DFT results

* KAg2 intermetallic (space group P63/mmc), DFT-r2SCAN optimised crystal structure: r2SCAN+SOC + Boltzmann transport with a constant mean free path (remark: not checked against measurements) transverse orbital magnetoresistance Δρ/ρ (averaged over three axes, with field times mean free path at 100 T nm) 1.2 %, transverse orbital magnetoresistance Δρ/ρ (averaged over three axes, with field times mean free path at 1000 T nm) 38 %, longitudinal orbital magnetoresistance Δρ/ρ (averaged over three axes, with field times mean free path at 100 T nm) 0.28 %, longitudinal orbital magnetoresistance Δρ/ρ (averaged over three axes, with field times mean free path at 1000 T nm) 6.9 %
* substitutional Sb on Si sites at the (101) twin boundary of C54-TiSi2, area per solute 0.80 nm², axis convention a < b < c: DFT (PBEsol) (remark: not checked against measurements) segregation energy from a substitutional site in bulk TiSi2 (negative if bound) (most stable site) 0.28 eV
* reaction H2* + Cl* → HCl* + H* on Si-terminated TiSi(210) (axes b < c < a): rev-vdW-DF2 H-H distance in the transition state (breaking bond) 1.10 Å, H-Cl distance in the transition state (forming bond) 1.50 Å, magnitude of the transition state's imaginary frequency (rigid slab) 185 cm-1, net Bader charge on the adsorbate in the transition state -0.61 e, zero-point correction to the forward barrier -0.10 eV
* HBr on the TiN(111) surface passivated by a complete layer of NH where the next N layer would be, not dissociated, surface concentration 1.08E14 cm-2: r2SCAN+rVV10 (remark: an idealized termination; at best metastable, as a reacted form is lower in r2SCAN+rVV10) net Bader charge on the adsorbate -0.03 e, work function change on adsorption 0.57 eV